First-principles data

| formula | space group | system | theory | mean nearest-neighbour distance [Å] | separation of the film's two opposite outermost atomic planes [Å] | shortest interatomic distance [Å] |
|---|---|---|---|---|---|---|
| B19 WIr | Pmma | (100) facet, thickness t = 11.1 Å | r²SCAN | 2.667 | 8.848 | 2.641 |
| Ga2AlN3 | P3m1 | (11-20) facet, thickness t = 9.5 Å | PBE | 1.892 | 8.123 | 1.805 |